Task: estimate the r2SCAN+rVV10 result for single Ti atom on freestanding monolayer 1H-MoSe2 with one Mo and its six coordinating Se atoms removed (where it lands) (remark: this method missed its lab check).
Answer: distance from the sheet's mid-plane 0.71 Å

Q: What does r2SCAN+rVV10 give for one Ca atom on freestanding single-layer h-BN with an isolated B monovacancy (where it lands) (remark: this method missed its lab check)?
A: The distance from the sheet's mid-plane is 1.77 Å.

Q: What does r2SCAN+rVV10 give for one Al adatom on freestanding monolayer h-BN with a single V_B, in-plane lattice expanded by 4% biaxially (where it lands) (remark: this method missed its lab check)?
A: The distance from the sheet's mid-plane is 0.00 Å.

Task: estimate the r2SCAN+rVV10 result for single Re atom on freestanding pristine monolayer 1H-WS2 (at its deepest site) (remark: a lower state that displaces an atom of the sheet isn't counted).
Answer: distance from the sheet's mid-plane 1.48 Å, net atomic charge of Re from Bader analysis 0.49 e, Hirshfeld magnetic moment of Re 0.32 Bohr magnetons, total spin moment of the cell 1 Bohr magnetons, distance of closest approach between Re and S atoms 2.27 Å and distance of closest approach between Re and W atoms 2.28 Å

Task: estimate the r2SCAN+rVV10 result for one Ni atom on defect-free freestanding single-layer GaSe (where it lands) (remark: this method missed its lab check).
Answer: distance from the sheet's mid-plane 2.00 Å

Task: estimate the r2SCAN+rVV10 result for one Na atom on free-standing monolayer 1H-MoS2 with one Mo vacancy (at the transition state for passing through).
Answer: distance from the sheet's mid-plane 1.68 Å, net atomic charge of Na from Bader analysis 0.83 e, Hirshfeld magnetic moment of Na 0.00 Bohr magnetons, total spin moment of the cell 1 Bohr magnetons, distance of closest approach between Na and S atoms 2.41 Å and sheet deformation energy 1.21 eV

Q: What does r2SCAN+rVV10 give for one Pt atom on a free-standing h-BN monolayer with a four-atom vacancy (one B atom plus its three nearest neighbors removed) (where it lands) (remark: this method missed its lab check)?
A: The distance from the sheet's mid-plane is 0.00 Å.

Q: What does r2SCAN+rVV10 give for one Ne atom on free-standing pristine monolayer 1T-PtSe2 (in its physisorption well)?
A: The distance from the midplane of the sheet is 4.16 Å, the net atomic charge of Ne from Bader analysis is -0.01 e, the minimum Ne(guest)–Se(sheet) distance is 3.51 Å, the maximum displacement of the membrane atoms is 0.00 Å and the M_tot (spin) is 0.00 Bohr magnetons.

Q: What does r2SCAN+rVV10 give for one Ag atom on free-standing monolayer 1H-WS2 with one W vacancy (where it lands) (remark: this method missed its lab check)?
A: The distance from the sheet's mid-plane is 0.29 Å.

Q: What does r2SCAN+rVV10 give for a single Zr adatom on suspended graphene containing a H-passivated divacancy, one H on each of its 4 edge atoms (at the transition state for passing through)?
A: The distance from the sheet's mid-plane is 0.14 Å, the net atomic charge of Zr from Bader analysis is 1.73 e, the Hirshfeld magnetic moment of Zr is 0.00 Bohr magnetons, the total spin moment of the cell is 0 Bohr magnetons, the distance of closest approach between Zr and C atoms is 2.10 Å and the distance of closest approach between Zr and H atoms is 2.14 Å.

Q: What does rev-vdW-DF2 give for Ta/1H-NbS2 free-standing monolayer with one S2 double vacancy, both S atoms of a column removed (one Ta atom) (where it lands) (remark: the same calculation in r2SCAN+rVV10 missed its lab check)?
A: The distance from the sheet's mid-plane is 1.65 Å.

Q: What does r2SCAN+rVV10 give for one Mg atom on free-standing monolayer h-BN with a four-atom hole (one N and its three neighbours) whose 6 rim atoms each carry one H (where it lands) (remark: this method missed its lab check)?
A: The distance from the sheet's mid-plane is 3.44 Å.

Task: estimate the r2SCAN+rVV10 result for an isolated Mo atom on suspended single-layer h-BN containing a hexavacancy whose 6 edge atoms are each passivated by one H (at the transition state for passing through) (remark: the top is a crossing of two electronic states).
Answer: distance from the sheet's mid-plane 0.73 Å, net atomic charge of Mo from Bader analysis 0.73 e, Hirshfeld magnetic moment of Mo 1.89 Bohr magnetons, total spin moment of the cell 2 Bohr magnetons, distance of closest approach between Mo and H atoms 1.71 Å and distance of closest approach between Mo and B atoms 2.20 Å

Task: estimate the r2SCAN+rVV10 result for one Na atom on a free-standing octahedral (1T) HfS2 monolayer missing one S atom from the upper face and a nearest S atom from the lower face (at the transition state for passing through).
Answer: distance from the sheet's mid-plane 1.81 Å, net atomic charge of Na from Bader analysis 0.88 e, distance of closest approach between Na and S atoms 2.78 Å, distance of closest approach between Na and Hf atoms 3.40 Å and sheet deformation energy 2.32 eV

Task: estimate the r2SCAN+rVV10 result for Nb/1H-MoS2 free-standing monolayer with a four-S vacancy cluster made of two adjacent empty columns (one Nb atom) (at the transition state for passing through).
Answer: distance from the sheet's mid-plane 0.62 Å, net atomic charge of Nb from Bader analysis 1.17 e, Hirshfeld magnetic moment of Nb 0.02 Bohr magnetons, total spin moment of the cell 1 Bohr magnetons, distance of closest approach between Nb and Mo atoms 2.30 Å and distance of closest approach between Nb and S atoms 2.50 Å

Q: What does r2SCAN+rVV10 give for one Ru adatom on free-standing 1L 1H-MoS2 with one substitutional Nb (Nb_Mo) (where it lands) (remark: this method missed its lab check)?
A: The distance from the sheet's mid-plane is 2.90 Å.

Task: estimate the r2SCAN+rVV10 result for one Nb atom on a free-standing h-BN monolayer with a four-atom vacancy (one B atom plus its three nearest neighbors removed) (where it lands) (remark: this method missed its lab check).
Answer: distance from the sheet's mid-plane 0.00 Å

Q: What does r2SCAN+rVV10 give for single molybdenum atom on free-standing graphene with a triple vacancy (at the transition state for passing through)?
A: The distance from the sheet's mid-plane is 0.00 Å, the net atomic charge of Mo from Bader analysis is 1.50 e, the Hirshfeld magnetic moment of Mo is 1.40 Bohr magnetons, the total spin moment of the cell is 0 Bohr magnetons, the distance of closest approach between Mo and C atoms is 2.02 Å and the sheet deformation energy is 2.33 eV.

Task: estimate the r2SCAN+rVV10 result for one W atom on free-standing pristine monolayer h-BN, at 4% biaxial tension (at the transition state for passing through).
Answer: distance from the sheet's mid-plane 0.47 Å, net atomic charge of W from Bader analysis 1.17 e, Hirshfeld magnetic moment of W 0.12 Bohr magnetons, total spin moment of the cell 0 Bohr magnetons, distance of closest approach between W and N atoms 1.94 Å and distance of closest approach between W and B atoms 2.00 Å

Q: What does r2SCAN+rVV10 give for one Nb atom on free-standing pristine monolayer 1T-PtSe2 (at the transition state for passing through)?
A: The distance from the sheet's mid-plane is 0.00 Å, the net atomic charge of Nb from Bader analysis is 1.63 e, the Hirshfeld magnetic moment of Nb is 0.54 Bohr magnetons, the total spin moment of the cell is 1 Bohr magnetons, the distance of closest approach between Nb and Se atoms is 2.46 Å and the distance of closest approach between Nb and Pt atoms is 2.47 Å.

Q: What does r2SCAN+rVV10 give for Ca single atom on pristine 1T-phase PtS2 monolayer, free-standing (where it lands) (remark: this method missed its lab check)?
A: The distance from the sheet's mid-plane is 2.49 Å.

Task: estimate the r2SCAN+rVV10 result for one Rh atom on free-standing monolayer graphene with a single-hexagon pore of six missing atoms (where it lands) (remark: this method missed its lab check).
Answer: distance from the sheet's mid-plane 0.00 Å

Q: What does r2SCAN+rVV10 give for single Sn atom on freestanding pristine monolayer 1H-MoS2 (at the transition state for passing through)?
A: The distance from the sheet's mid-plane is 1.11 Å, the net atomic charge of Sn from Bader analysis is 0.97 e, the Hirshfeld magnetic moment of Sn is 0.00 Bohr magnetons, the total spin moment of the cell is 0 Bohr magnetons, the distance of closest approach between Sn and S atoms is 2.28 Å and the distance of closest approach between Sn and Mo atoms is 2.49 Å.

Q: What does rev-vdW-DF2 give for one K atom on free-standing pristine monolayer 1H-NbS2 (at the transition state for passing through)?
A: The distance from the sheet's mid-plane is 0.39 Å, the net atomic charge of K from Bader analysis is 0.68 e, the Hirshfeld magnetic moment of K is 0.00 Bohr magnetons, the total spin moment of the cell is 0 Bohr magnetons, the distance of closest approach between K and S atoms is 2.69 Å and the distance of closest approach between K and Nb atoms is 3.08 Å.

Q: What does r2SCAN+rVV10 give for a single Ir atom on unsupported pristine monolayer hexagonal BN at 4% equibiaxial tensile strain (at the transition state for passing through)?
A: The distance from the sheet's mid-plane is 0.05 Å, the net atomic charge of Ir from Bader analysis is -0.12 e, the Hirshfeld magnetic moment of Ir is 0.65 Bohr magnetons, the total spin moment of the cell is 1 Bohr magnetons, the distance of closest approach between Ir and B atoms is 1.89 Å and the distance of closest approach between Ir and N atoms is 1.92 Å.

Task: estimate the r2SCAN+rVV10 result for one K atom on free-standing graphene with a six-atom hole (one ring) (at the transition state for passing through).
Answer: distance from the sheet's mid-plane 0.00 Å, net atomic charge of K from Bader analysis 0.82 e, Hirshfeld magnetic moment of K 0.03 Bohr magnetons, total spin moment of the cell 1 Bohr magnetons, distance of closest approach between K and C atoms 2.80 Å and sheet deformation energy 0.19 eV

Q: What does r2SCAN+rVV10 give for one Pb adatom on free-standing monolayer 1H-MoS2 with a 21.8° pentagon-heptagon tilt boundary containing S-S bonds (at the transition state for passing through)?
A: The distance from the sheet's mid-plane is 0.00 Å, the net atomic charge of Pb from Bader analysis is 0.86 e, the distance of closest approach between Pb and S atoms is 2.59 Å, the distance of closest approach between Pb and Mo atoms is 2.68 Å and the sheet deformation energy is 3.27 eV.

Q: What does r2SCAN+rVV10 give for single Ga atom on freestanding pristine monolayer 1H-WSe2 (where it lands) (remark: this method missed its lab check)?
A: The distance from the sheet's mid-plane is 3.56 Å.

Task: estimate the r2SCAN+rVV10 result for one Pd atom on free-standing monolayer 1T-HfS2 with two S vacancies, one in each face and as close as they can be (at the transition state for passing through).
Answer: distance from the sheet's mid-plane 0.20 Å, net atomic charge of Pd from Bader analysis -0.83 e, distance of closest approach between Pd and Hf atoms 2.48 Å and sheet deformation energy 0.50 eV

Task: estimate the r2SCAN+rVV10 result for one Rh atom on free-standing monolayer 1H-MoSe2 with one Mo vacancy (at the transition state for passing through).
Answer: distance from the sheet's mid-plane 1.95 Å, net atomic charge of Rh from Bader analysis 0.14 e, Hirshfeld magnetic moment of Rh 0.40 Bohr magnetons, total spin moment of the cell 3 Bohr magnetons, distance of closest approach between Rh and Se atoms 2.28 Å and sheet deformation energy 0.75 eV

Task: estimate the rev-vdW-DF2 result for single Sr atom on freestanding monolayer 1H-TaS2 with a V_Ta defect (at its deepest site).
Answer: distance from the sheet's mid-plane 3.23 Å, net atomic charge of Sr from Bader analysis 1.50 e, Hirshfeld magnetic moment of Sr 0.00 Bohr magnetons, total spin moment of the cell 0 Bohr magnetons and distance of closest approach between Sr and S atoms 2.72 Å

Task: estimate the r2SCAN+rVV10 result for one W adatom on unsupported graphene with a four-atom hole (a C and its three first neighbours) whose 6 dangling bonds are each passivated by one H (at the transition state for passing through).
Answer: distance from the sheet's mid-plane 0.57 Å, net atomic charge of W from Bader analysis 1.00 e, Hirshfeld magnetic moment of W 3.30 Bohr magnetons, total spin moment of the cell 4 Bohr magnetons, distance of closest approach between W and H atoms 2.08 Å and distance of closest approach between W and C atoms 2.13 Å